{"formula": "ordered In0.5Al0.5P0.5As0.5(11-20) surface", "sg": "R3m", "case": "t_film = 4.0 Å", "xc": "LDA", "ionization potential (IP) [eV]": 5.73}
{"formula": "ordered Sn0.5Ge0.5S2", "case": "sheet", "xc": "LAK", "ionization potential (IP) [eV]": 6.26}
{"formula": "Janus SnSSe", "case": "sheet, 4-layer stack", "xc": "PBE0@PBE", "remark": "doubtful", "ionization potential (IP) [eV]": 7.22}
{"formula": "GeSi2(010) surface", "sg": "Imma", "case": "hydrogen-terminated film, 17.5 Å thick", "xc": "PBEsol", "ionization potential (IP) [eV]": 4.39}
{"formula": "AlBSb2(11-20) surface", "sg": "R3m", "case": "t_film = 8.0 Å", "xc": "PBEsol", "ionization potential (IP) [eV]": 4.77}
{"formula": "HfO2", "case": "(010) film, ~8 Å thick, outermost Hf replaced by Ti", "xc": "PBE", "ionization potential (IP) [eV]": 4.80}
{"formula": "β-TaNO", "sg": "P21/c", "case": "(010) surface, 10.1 Å film", "xc": "PBE", "ionization potential (IP) [eV]": 3.26}
{"formula": "HfZrO4", "sg": "Cmmm", "case": "(100) surface, 10.2 Å film", "xc": "PBE", "ionization potential (IP) [eV]": 7.06}